Calculated properties

formula & space group & case & method & result \\
\hline
KLaIn$_{2}$Cl$_{6}$ & R3, No. 146 & - & DFT-HSE06 & calculated band-gap energy 4.58 eV \\
Al$_{5}$Ga$_{3}$P$_{4}$As$_{4}$ & P1, No. 1 & -1.5% uniaxial deformation along [100] & DFT-HSE06 & volume per atom 17.3 Å³ per atom \\